First-principles data

At the Boltzmann equation in r2SCAN+rVV10 level, As3Ge2Sn (space group C2/m) (temperature: 300) shows a κl,avg (300 K, phonon BTE, r2SCAN) of 10.75 W/m·K, a smallest eigenvalue of the κL tensor at 300 K (r2SCAN-BTE) of 2.16 W/m·K, a ratio of κL in the most conductive direction to that in the least conductive at 300 K (Boltzmann transport, r²SCAN) of 9.70, an average phonon linewidth-to-frequency ratio at 300 K from the Boltzmann transport equation with r2SCAN of 0.49 % and a fractional contribution of intermode tunnelling to κph at T = 300 K from the phonon Boltzmann equation in r2SCAN of 0.39 %.
At the Boltzmann equation in r2SCAN level, rhombohedral perovskite AlBiO3 (temperature: 300) shows a κl,avg (300 K, phonon BTE, r2SCAN) of 4.82 W/m·K, a smallest eigenvalue of the κL tensor at 300 K (r2SCAN-BTE) of 4.67 W/m·K, a ratio of κL in the most conductive direction to that in the least conductive at 300 K (Boltzmann transport, r²SCAN) of 1.10, an average phonon linewidth-to-frequency ratio at 300 K from the Boltzmann transport equation with r2SCAN of 3.68 % and a fractional contribution of intermode tunnelling to κph at T = 300 K from the phonon Boltzmann equation in r2SCAN of 11.96 %.